Calculated properties

Task: estimate the GGA-PBEsol result for AgAl$_{2}$PdTi$_{2}$ (#187).
Answer: ρ 6.486 g cm⁻³, mean nearest-neighbour distance 2.597 Å, unit-cell parameter a 4.440 Å, lattice constant c 5.460 Å and mean distance between the palladium site and the 11 closest atoms 2.771 Å

Task: estimate the GGA-PBEsol result for SnZn4Se2Te3 (R3m).
Answer: ρ 6.087 g cm⁻³, mean nearest-neighbour distance 2.611 Å, unit-cell parameter a 4.113 Å, lattice constant c 51.45 Å and mean distance between the zinc site and the 6 closest atoms 2.858 Å